First-principles data

formula; symmetry; system; method; remark; result
Au2Ca4Ge; No. 166; -; PBEsol; -; electronic density of states near the Fermi level (within about 0.2 eV) 0.329 states/eV per atom
Ba3SiO; No. 74; V(O) (q = 0) center, 30-atom simulation cell, with respect to the elemental phases; HSE06; doubtful: it includes the strain energy of another functional's geometry; E_f 6.21 eV
AuInCr4S8; F-43m; neutral Cr interstitial, 28-atom cell; PBEsol; doubtful: the moment doesn't fit the electron count, so bands are partly filled on this k-mesh; "electronic density of states near the Fermi level (within about 0.4 eV) 0.309 states/eV per atom; spin polarization near EF -11.16 %; net μ_spin per cell 25.16 Bohr magnetons; maximum site-projected spin moment 2.743 Bohr magnetons"
CuCa3; No. 123; Zr(Ca) center (12-fold site), site fraction 1/24; HSEsol; -; electronic density of states near the Fermi level (within about 0.4 eV) 0.814 states/eV per atom
Zn3Zr2; No. 63; -; PBEsol; -; Debye temperature ΘD from the average sound velocity 324.0 K
Al5PtCo2Ir2; No. 2; Ga(Al) center (next to 6 Al, 3 Co, 4 Ir and 1 Pt), site fraction 1/15; HSE06; -; electronic density of states near the Fermi level (within about 0.4 eV) 0.245 states/eV per atom
GaCuPt2; No. 69; -; PBEsol; -; volume 13.7 A^3/atom
Bi4Sb2SeTe8; No. 156; V(Bi) (q = 0) center (site 2 of 4), 45-atom simulation cell, with respect to the elemental phases; vdW-DF-cx; doubtful: it includes the strain energy of another functional's geometry; E_f 2.52 eV
SnCu2SSe2; No. 8; -; HSE06; -; "computed widest band gap in the vicinity of the Fermi level 0.396 eV; computed HOMO-LUMO gap 0.396 eV"
Bi2RuMnP2; No. 6; -; HSE06; -; net spin moment 0.61 μ_B/atom
ordered Sn0.2Si0.8; No. 119; Ge(Si) center (site 5 of 5), site fraction 1/40; HSE06; -; "computed widest band gap in the vicinity of the Fermi level 0.616 eV; computed HOMO-LUMO gap 0.616 eV"
Ga2CuV; No. 123; Vac(Cu) (q = 0) center, 32-atom host supercell; r2SCAN+SOC; -; electronic density of states near the Fermi level (within about 0.4 eV) 0.361 states/eV per atom
NbFrOBr4; No. 5; V(Fr) (q = 0) center, 35-atom host supercell; RS-DDH; -; "computed HOMO-LUMO gap 1.996 eV; net μ_spin per cell 1 Bohr magnetons; maximum site-projected spin moment 0.460 Bohr magnetons"
Pt7Ga2Sn; I4/mmm; (100) surface, 8.1 Å film; r2SCAN+SOC; -; electronic density of states near the Fermi level (within about 0.2 eV) 0.495 states/eV per atom
Ga5Rh6Sc(010); No. 65; 19.2 Å thick layer; HISS; -; computed Eg 0.00 eV
Cs2TlSb; Imm2; (010) surface, 9.4 Å film; TASK; -; conduction band minimum below the vacuum level 0.55 eV